When Y4CAsS2 in I4/mmm, No. 139 is calculated with r2SCAN meta-GGA, the small-sphere absorption in water over the 400–700 nm range is 15 μm²/μm³ and the small-sphere absorption in water over the 700–1350 nm range is 11 μm²/μm³.